Simulation summary

At the rev-vdW-DF2 level, SnCl4 on an initially clean (110) surface of RuAl (coverage 1.00 per nm², intact) (remark: partly dissociated, with a bond stretched by over 18%; at best metastable, as a reacted form is lower in r2SCAN+rVV10) shows a shortest bond from adsorbate Sn to surface Ru of 2.56 Å.